First-principles data

Formula & Theory & Remark & Exchange-reaction energy with a surface atom [eV] \\
\hline
Co monomer on Cu(100) with a quarter of the first-layer atoms replaced by W & DFT-PBEsol & a lower site may have been missed; the adatom is metastable, as it's lower once it enters or rearranges the surface; the adatom is partly embedded, or the surface buckles under it; probably depends on the cell's size; the added element's arrangement is assumed & 0.518 \\
Ge adatom on Ag(100) & r2SCAN+rVV10 & - & 0.373 \\